First-principles data

compound; space group; case; method; remark; result
trigonal Al3AsGa3P5; P3m1; under biaxial strain of +1% in the (0001) plane; rSCAN; -; hole effective mass (harmonic mean over directions) 0.359 m₀
ordered MoS1.5Se0.5; -; atomically thin sheet; LDA+SOC; doubtful; conduction band minimum below the vacuum level 4.10 eV